{"formula": "As2Te2O9", "sg": "R-3c, #167", "xc": "DFT-r2SCAN", "theoretical density [g/cc]": 5.60, "signed distance to the hull of all other phases (positive above) [meV per atom]": 28, "cohesive energy per atom [eV atom⁻¹]": 3.89}
{"formula": "ScMnPd2", "sg": "P4/mmm, #123", "xc": "DFT-r2SCAN", "theoretical density [g/cc]": 7.91, "signed distance to the hull of all other phases (positive above) [meV per atom]": 24, "cohesive energy per atom [eV atom⁻¹]": 4.57, "density of states at the Fermi level [per eV per atom]": 0.48}
{"formula": "AgMn2InSe4", "sg": "I-4, #82", "xc": "r2SCAN+rVV10", "theoretical density [g/cc]": 5.19, "signed distance to the hull of all other phases (positive above) [meV per atom]": 16, "cohesive energy per atom [eV atom⁻¹]": 3.64}
{"formula": "BiThTe", "sg": "P4/nmm, #129", "xc": "DFT-r2SCAN", "theoretical density [g/cc]": 9.98, "signed distance to the hull of all other phases (positive above) [meV per atom]": -27, "cohesive energy per atom [eV atom⁻¹]": 4.56, "density of states at the Fermi level [per eV per atom]": 0.42}
{"formula": "NaInO2", "sg": "R-3m, #166", "xc": "r2SCAN+rVV10", "theoretical density [g/cc]": 5.78, "signed distance to the hull of all other phases (positive above) [meV per atom]": -183, "cohesive energy per atom [eV atom⁻¹]": 4.29}
{"formula": "NiO2", "sg": "Pnma, #62", "xc": "r2SCAN+U", "theoretical density [g/cc]": 5.58, "signed distance to the hull of all other phases (positive above) [meV per atom]": 188}
{"formula": "ScFeC2", "sg": "P4/nmm, #129", "xc": "DFT-r2SCAN", "theoretical density [g/cc]": 5.00, "signed distance to the hull of all other phases (positive above) [meV per atom]": 41, "cohesive energy per atom [eV atom⁻¹]": 6.27, "density of states at the Fermi level [per eV per atom]": 0.27}
{"formula": "Cu6SnO3", "sg": "R-3", "xc": "DFT-r2SCAN", "theoretical density [g/cc]": 7.78, "signed distance to the hull of all other phases (positive above) [meV per atom]": 143, "cohesive energy per atom [eV atom⁻¹]": 4.09, "density of states at the Fermi level [per eV per atom]": 0.19}
{"formula": "LiSr2AgB2S6", "sg": "P2_1/c, #14", "xc": "DFT-r2SCAN", "theoretical density [g/cc]": 3.19, "signed distance to the hull of all other phases (positive above) [meV per atom]": 30, "cohesive energy per atom [eV atom⁻¹]": 4.42}
{"formula": "AgCr(SeO3)2", "sg": "R-3", "xc": "DFT-r2SCAN", "theoretical density [g/cc]": 5.33, "signed distance to the hull of all other phases (positive above) [meV per atom]": 106, "cohesive energy per atom [eV atom⁻¹]": 3.90}
{"formula": "KZn13", "sg": "Fm-3c, #226", "xc": "DFT-r2SCAN", "theoretical density [g/cc]": 6.59, "signed distance to the hull of all other phases (positive above) [meV per atom]": -47, "cohesive energy per atom [eV atom⁻¹]": 1.53, "density of states at the Fermi level [per eV per atom]": 0.12}
{"formula": "MgRu2B2", "sg": "P4/mbm, #127", "xc": "DFT-PBEsol", "theoretical density [g/cc]": 7.87, "signed distance to the hull of all other phases (positive above) [meV per atom]": 72, "density of states at the Fermi level [per eV per atom]": 0.42}
{"formula": "Cs4SCl2", "sg": "Cmmm, #65", "xc": "r2SCAN+rVV10", "theoretical density [g/cc]": 3.13, "signed distance to the hull of all other phases (positive above) [meV per atom]": 104, "cohesive energy per atom [eV atom⁻¹]": 3.04}
{"formula": "Co2Be2Si", "sg": "I4/mmm, #139", "xc": "DFT-PBEsol", "theoretical density [g/cc]": 6.01, "signed distance to the hull of all other phases (positive above) [meV per atom]": 45, "density of states at the Fermi level [per eV per atom]": 0.50}
{"formula": "TlBi3Te2I6", "sg": "P-1", "xc": "r2SCAN+rVV10", "theoretical density [g/cc]": 6.23, "signed distance to the hull of all other phases (positive above) [meV per atom]": 33, "cohesive energy per atom [eV atom⁻¹]": 2.44}
{"formula": "V3(BO3)2", "sg": "Pnnm, #58", "xc": "r2SCAN+U", "theoretical density [g/cc]": 4.10, "signed distance to the hull of all other phases (positive above) [meV per atom]": 16}